rhombohedral calcium indium sulfide (R-3m) was studied in r²SCAN+rVV10, where its mass per unit volume equals 3.70 g/cm3, its energy above the convex hull of competing phases equals 51 meV atom⁻¹ and its cohesive energy of the solid equals 4.04 eV per atom. In the lab, CaIn2S4 (spinel, Fd-3m) shows a density of 4.1 g/cm³.